Simulation summary

monoclinic HfO2 (P21/c), interstitial H next to interstitial H, net spin 0 μB at charge +2 and 1 μB at charge +1 by HISS (remark: one charge is never the lowest (negative U); the pair isn't bound at some charges; the host also self-traps holes; such values missed their lab check) -> E_em for hole capture at q = +1 (vertical, if radiative) 4.97 eV